DFT results

Formula, Symmetry, Case, Functional, Lowest zone-center optical phonon frequency (negative if imaginary) [cm-1]
tetragonal RuNbN₂, P4/mmm, at 12 gigapascals, PET-MAD-S 1.6 (machine-learned potential), -231.7